DFT results

| Crystal | Symmetry | Method | Contrast of the reflectance between polarisations at 633 nm [points] | Mean ε2 of the transitions between bands from 800 to 2500 nm | Mean absorption of a small sphere in water from 700 to 1350 nm [μm² per μm³] | Mean absorption of a small sphere in water from 400 to 700 nm [μm² per μm³] |
|---|---|---|---|---|---|---|
| Sc5Se6 | C2/m | DFT (r2SCAN) | 1 | 8.7 | 26.2 | 7.6 |